DFT results

Q: What does SevenNet-l3i5 (machine-learned potential) give for O4 Sc1 Ta1 (P-4m2, #115)?
A: The cell volume per atom is 10.8 Å^3/atom.

Task: estimate the r2SCAN meta-GGA result for Si2N2O (Cmc21) (-2% biaxial strain in the (010) plane).
Answer: strain-induced change in total energy 10.43 meV per atom and mean in-plane stress (negative in compression) -7.037 GPa